First-principles data

## trigonal Al2VO4 in No. 164
r2SCAN+U results
crystallographic density D_x: 4.15 g cm⁻³
signed distance to the hull of all other phases (positive above): 71 meV/atom

## rhombohedral Ni3MnFeGaO8(02-21) slab in No. 160
r2SCAN+U results
surface energy per unit area: 1.64 J/m2